Q: What does DFT-r2SCAN give for an extra V atom in amorphous Si3N4 (charge 0, mean over cells) (remark: a learned potential made the glass; the guest binds to a flaw of the glass in some cells)?
A: The Bader charge of V (at the start of migration) is 1.36 e, the net spin moment (at the start of migration) is 2.5 μB, the distance from V to its nearest atom (at the start of migration) is 2.06 Å and the strain energy of the glass (at the start of migration) is 4.19 eV.